Calculated properties

Compound & Space group & Case & Method & Remark & Result \\
\hline
H interstitial in 1:2:4 (Al:Sn:Zn) amorphous Al-Sn-Zn oxide & - & - & HSE06 (relaxed in HSE06) & a learned potential made the glass; not checked against measurements & σ(E$_{m}$,min) over sites, proton hop to another O, q = +1 0.24 eV \\
bare (0001) surface of β-Si$_{3}$N$_{4}$ & - & gain peak (mostly the C-H stretch of CH3 bonded to two Si) in the infrared difference spectrum (after less before, reacting groups only, field normal to the surface, 20 cm-1 line width) of the step SiMe3(NMe2) → SiMe3* + NMe2*, in-plane cell area of 1.5 nm² & r2SCAN+rVV10 & such values missed their lab check in r2SCAN+rVV10; the product may have lower forms & harmonic frequency 2576 cm⁻¹ \\
cubic ordered Mg$_{0.25}$Zn$_{0.75}$Se & P-43m & point defect Cu$_{\mathrm{Zn}}$, ordered alloy & HSE & this method missed its lab check & max. stable charge state q 0.00 e; lowest stable net charge -1 e \\
surface obtained from hydroxylated MgO(111) (13.1 bridging OH per nm²) by 3.3 OH-to-F substitutions per nm² & - & reaction OH(surface) + HF(g) → F(surface) + H2O(g), surface area of 0.92 nm² per cell & RPBE//r2SCAN+rVV10 & not checked against measurements & mean ΔE$_{rxn}$ from zero up to this coverage -1.01 eV; mean energy change of the reaction on going from 1.1 nm⁻² to this coverage -0.99 eV \\
interface model of orthorhombic Hf$_{0.5}$Zr$_{0.5}$O$_{2}$(100) on a-SiO$_{2}$ & - & Si atom (bonded to 4 O at 1.56 to 1.66 Å; 3.5 Å from the defect's centre; 0.9 Å into the amorphous SiO2 from the interface) at an O vacancy with 2 Al in place of Hf and Zr beside it (charge +2; 1.2 Å into the orthorhombic Hf0.5Zr0.5O2 from the interface) in a stack & r2SCAN ΔSCF on HSE06 geometries & atoms' shifts narrowly missed their lab check; one small model of the interface; the alloy is an ordered stand-in; the frozen core made Si's shifts 12% too large in test molecules & Si 2p core-level shift relative to the same atom in the defect-free structure 0.64 eV \\
GaSb & - & point defect K$_{\mathrm{Ga}}$ & r2SCAN+rVV10 & - & Bader charge on K for defect charge state q = 0 0.71 e; Bader charge on K for defect charge state q = -1 0.71 e; Bader charge on K for defect charge state q = -2 0.70 e \\
orthorhombic TiSi & Pnma & Li dissolved, Δμ$_{i}$ ≤ 0 and vacancy E$_{f}$ ≥ 0 as the only bounds on the rich limits, no limits from other compounds & optB86b-vdW on r2SCAN geometries & not checked against measurements & equilibrium interstitial diffusion activation energy Q in the Ti-rich limit, measured from its lowest-energy site 3.68 eV; equilibrium interstitial diffusion activation energy Q in the Si-rich limit, measured from its lowest-energy site 3.81 eV \\
S diffusion toward the bulk at the Si-terminated NiSi$_{2}$(111) surface & - & starting at the energetically preferred surface site and ending at the preferred site in the first 2.58 Å below the surface, 2.0 S atoms/nm² & r2SCAN+rVV10 + harmonic transition-state theory on rescaled rev-vdW-DF2 geometries and vibrations & not checked against measurements; the saddle leads to a state with a displaced host atom & log₁₀(k/s⁻¹) at 200 °C -36.4; log₁₀(k/s⁻¹) at 300 °C -27.9; log₁₀(k/s⁻¹) at 400 °C -21.9 \\
orthorhombic PbZrO$_{3}$ & - & point defect Bi$_{\mathrm{Pb}}$, site 4h, CN = 8 (O), ⟨d⟩ = 2.73 Å, elemental chemical-potential references & rev-vdW-DF2 with HSE06 band edges & not checked against measurements & formation energy for E$_{F}$ in the middle of the band gap 0.31 eV; favored charge state for the Fermi level at the gap center 1 e \\
the product complex of the gas-phase ligand exchange Ru(CH2CHCH2)2(cod) + Si2H6 → RuH(CH2CHCH2)(cod) + CH2CHCH2SiH2SiH3 & - & singlet; cod: 1,5-cyclooctadiene & ωB97M-V//ωB97X-D3(BJ) & not checked against measurements & ΔH(298 K) relative to separated reactants -32.2 kJ/mol \\
rhodium interstitial in amorphous MgSiO$_{3}$ & - & charge state +2, E$_{F}$ at midgap, averaged over the lowest-energy site of each cell & PBEsol on r2SCAN geometries & not checked against measurements; a learned potential made the glass; the glass settled further in some cells & formation energy in the Rh-rich limit (bulk Rh reference) 4.33 eV; E$_{sol}$ vs. isolated Rh atom -2.34 eV \\
reaction Al(dmap)(CH3)* → Al(dmap)* + CH3* on Al/Ni-terminated NiAl(110) precovered with 3.2 Al(CH3) per nm² & - & 0.94 nm² cell, dmap: 1-dimethylamino-2-propoxide & RPBE//rev-vdW-DF2 & - & transition-state energy relative to the adsorbed reactant 0.82 eV; E$_{a}$,rev (from separately adsorbed products) 0.30 eV; transition-state destabilization relative to the clean surface, both energies referenced to the gas (positive = less stable) 0.73 eV \\
hydroxylated m-HfO$_{2}$(-111) (2.3 terminal + 2.3 bridging OH nm⁻²) & - & one impact of a neutral 25 eV Ar atom, incident along the normal, aimed at a point 0.1 Å from the highest Hf atom, on a line that passes 1.78 Å from O 0.7 Å below the top and 0.10 Å from Hf 1.7 Å below the top, slab at 0 K & r2SCAN molecular dynamics & not checked against measurements; the total energy wasn't well conserved; one trajectory, not a mean & kinetic energy of the scattered Ar 10.84 eV; energy ratio E$_{1}$/E$_{0}$ of the scattered Ar projectile 43.4 % \\
a-Y$_{2}$Si$_{2}$O$_{7}$ & - & reaction Si-O + NH3 → Si-NH2 + H-O of one molecule with one Si-O bond, minimum encountered when sampling such bonds & PBE0-D3(BJ) on r2SCAN+rVV10 geometries & the same calculation in r2SCAN+rVV10 missed its lab check on reaction energies; a learned potential made the glass; the search is unsure in glasses with a metal & Δ$_{r}$E relative to the infinitely separated molecule and glass, negative if exoergic -0.08 eV \\
m-ZrO$_{2}$(-111) (bare, then O exchanged for 2 Cl, 3.0/nm²) & - & recoil ejection of Zr from the surface, kick along the outward normal to the Zr atom, which has 4 Zr-O and 2 Zr-Cl bonds to the surface and lies 2.35 Å below the highest atom, 1.33 nm² cell at 0 K, one trajectory after a recoil of 20.5 eV, the departing fragment being the kicked atoms with any ligands that hung on them, less any that have broken away & r2SCAN molecular dynamics & may be off, as the trajectory didn't conserve energy well & upward displacement of the departing fragment at t = 112.32 fs 3.51 Å; upward displacement of the departing fragment at t = 172.08 fs 4.02 Å; upward displacement of the departing fragment at t = 208.84 fs 4.52 Å; upward displacement of the departing fragment at t = 244.15 fs 5.03 Å; upward displacement of the departing fragment at t = 285.1 fs 5.52 Å \\
NH$_{3}$-aided attack of water that breaks the Ge–Ge bond of the Ge cluster model GeH(GeH$_{3}$)$_{2}$-GeH$_{3}$ in the aqueous phase & - & with 3 extra water molecules treated explicitly, 1 mol L⁻¹ etchant, direct pathway involving no adduct & ωB97M-V/SMD//B3LYP-D4 & this method missed its lab check; ωB97M-V's barriers for Ge and SiGe are far above those from measured etch rates & ΔG‡(25 °C, largest rise from reactants or any earlier minimum) 148.2 kJ/mol; decadic logarithm of the Eyring–Polanyi rate per bond in s⁻¹ at 25 °C with etchant at 1 mol dm⁻³ -13.2; log10 of the bimolecular Eyring rate constant per bond (L mol⁻¹ s⁻¹, 25 °C, dilute limit) -13.2 \\
V_O in a-In-Sn-O (In:Sn = 1:1) & - & mean value over the sites & HSE & a learned potential made the glass; probably too shallow; leaves out levels buried in the valence band, so may be too shallow; some of its traps are shallow in r2SCAN, and may ionise in a larger cell & occupied Kohn-Sham defect level with respect to the conduction band edge, charge 0 -0.97 eV \\
ZnTe & F-43m & Pd on Zn's site & r2SCAN+rVV10 & the spin is unsure & unpaired-electron count n$_{unp}$ at a net charge of -1 1; unpaired-electron count n$_{unp}$ at a net charge of -2 0.0; Pd site-projected magnetic moment inside the PAW augmentation sphere, defect charge -1 0.42 Bohr magnetons \\
clean p(2×2)-reconstructed Si$_{0.5}$Ge$_{0.5}$(100) surface with asymmetric dimers & - & Cl atom (bonded to Mo, and to Si of the surface) of intact adsorbed MoO2Cl2, adsorbed at an areal density of 0.82/nm² & PBEsol ΔSCF on r2SCAN+rVV10 geometries & not checked against measurements; one random arrangement of the alloy; at best metastable, as a reacted form is lower; less sure, as electrons probably drifted into a level that the hole pulls down & E$_{B}$(Cl 2p3/2) − E$_{B}$(Cl 2p3/2, Cl bonded to Mo in MoO$_{2}$Cl$_{2}$ gas) -2.13 eV \\
nickel interstitial in amorphous ZrSiO$_{4}$ & - & charge q = 0, average of all cells & r²SCAN & a learned potential made the glass & Q$_{Bader}$(Ni) at the saddle point of the migration path 0.33 e; total spin magnetic moment at the top of the migration barrier 0.0 Bohr magnetons; distance from Ni to its nearest atom at the transition state of migration 2.00 Å; strain energy of the glass at the transition state of migration 0.67 eV \\
diamond-cubic Ge & Fd-3m & C on Ge's site next to interstitial H, at the measured lattice, charge 0, C3v symmetry, local vibrational mode: the highest of 4, mainly a stretch of C-H & r²SCAN & - & H→D isotope shift of the defect's harmonic vibrational frequency -712.7 cm⁻¹; harmonic isotopic frequency ratio ω_H/ω$_{D}$ (D substituted for the H atom of the defect) 1.362; Δω$_{harm}$ (¹²C→¹³C at defect C) -7.9 cm⁻¹ \\
Al/β-antimonene (adatom on a free-standing monolayer) & - & - & r2SCAN+rVV10 & such values missed their lab check & (+1/0) thermodynamic transition level above the valence band edge -0.07 eV; (+1/0) thermodynamic transition level below the conduction band edge 1.58 eV; vacuum-referenced (+1/0) charge transition level -5.14 eV; (0/-1) thermodynamic transition level above the valence band edge 1.15 eV; (0/-1) thermodynamic transition level below the conduction band edge 0.35 eV; vacuum-referenced (0/-1) charge transition level -3.92 eV \\
gas-phase abstraction reaction of H atoms with Al(C$_{2}$H$_{5}$)$_{3}$ to give Al(CH$_{3}$CH)(C$_{2}$H$_{5}$)$_{2}$ and H$_{2}$ & - & - & CCSD(T)//ωB97X-D3(BJ) & - & ΔH$_{r}$(T = 298 K) -48.8 kJ/mol \\
amorphous indium gallium oxide with an atomic In:Ga ratio of 1:5 & - & O atom (of a hydroxyl; neighbours Ga at 1.99 Å (which has 5 O), Ga at 1.99 Å (4 O), Ga at 2.03 Å (5 O); H at 0.998 Å; 1.0 Å from the defect) at an O vacancy with two H 4.2 and 7.2 Å away (charge +2; as one H on metal and a hydroxyl; the missing O was bonded to 3 Ga; the metals nearest to the vacant site are Ga at 1.9 Å, Ga at 2.2 Å, Ga at 2.3 Å, Ga at 3.0 Å and Ga at 3.0 Å) & LAK on r2SCAN geometries & such values missed their lab check; a learned potential made the glass & ¹⁷O C_Q -4.41 MHz; asymmetry parameter η of the electric field gradient tensor 0.47 \\